r2SCAN meta-GGA run on Cu2InMg2Sc5 [P4/mbm] finished: mean Bader basin volume (Sc) = 14.4 Å³, mean Bader basin volume (Mg) = 17.6 Å³, mean Bader basin volume (Cu) = 35.2 Å³, mean Bader basin volume (In) = 40.2 Å³
r2SCAN meta-GGA run on Co2Pt9Zn [P4/mmm] finished: site moments (Co) = 2.27 μB
r²SCAN+U run on Cu6F11MgO [P1] finished: magnetisation = 0.15 T
r²SCAN+rVV10 shifted to the HSE06 gap run on KCmTe4 [P4/nbm] finished: refractive index at long wavelengths = 3.13, electronic permittivity = 9.81, refractive index at 589 nm = 3.84, birefringence at long wavelengths = 0.959, birefringence at 589 nm = 1.877, onset of direct absorption at 1 per μm = 1.64 eV
r2SCAN meta-GGA run on SrPtAl2 [Cmcm] finished: mean Bader basin volume (Sr) = 20.3 Å³, mean Bader basin volume (Pt) = 39.5 Å³, mean Bader basin volume (Al) = 14.8 Å³
r2SCAN meta-GGA run on Y3RhPd2Sn3 [P-62m] finished: volume = 21.4 Å³/atom
r²SCAN+rVV10 run on MgSb2 [Immm] finished: colour CIELAB (L*) = 83, colour CIELAB (a*) = 1, colour CIELAB (b*) = -2, colour CIELAB (C*) = 2
r²SCAN+U shifted to the HSE06 gap run on BaNiO6Ru [C2] finished: calculated onset above band gap = 0.05 eV, onset of direct absorption at 10 per μm = 1.63 eV, direct absorption at 589 nm = 16 per μm, efficiency of an ideal solar cell 0.5 μm thick by direct absorption = 31.7 %